Calculated properties

We ran HSE06 on LaMn2GeSi (space group I4mm) and found that its density of states within about 0.2 eV of the Fermi level is 0.443 states/eV per atom, its spin polarisation near the Fermi level is -39.74 % and its largest spin moment on one atom is 3.736 μB.
When arsenic on the nickel site in CrB-type nickel monoboride (1 in 12) is calculated with r2SCAN+rVV10, the density of states within about 0.4 eV of the Fermi level is 0.389 states/eV per atom.